According to r2SCAN, CrPd5Bi (P4/mmm) has a volume per atom of 17.2 Å³ per atom.
According to r2SCAN, Ca3Ce2ZrN6 (C2/m) has a volume per atom of 14.8 Å³ per atom.